Y2NbRu2 [C2/c]
functional: r²SCAN
formation energy per atom: -0.34 eV atom⁻¹

ScBr3 [R-3c], temperature: 300
functional: Boltzmann equation in PET-MAD, on a structure that the potential relaxed and DFT didn't
MLIP-BTE ⟨κ_lat⟩ at room temperature: 2.38 W/m·K
lattice thermal conductivity along the most conductive direction at room temperature from the Boltzmann transport equation with a machine-learned potential: 3.05 W/m·K
Boltzmann-transport lattice thermal conductivity κl along the poorest-conducting direction at room temperature from a machine-learned force field: 2.05 W/m·K
lattice thermal conductivity anisotropy ratio κ_max/κ_min at room temperature (BTE, machine-learned potential): 1.48
mean lattice contribution to the thermal conductivity at room temperature with all elements monoisotopic (Boltzmann equation, machine-learnt potential): 2.40 W/m·K
mode-averaged relative phonon linewidth ⟨Γ/ω⟩ (MLFF + BTE, 300 K): 2.42 %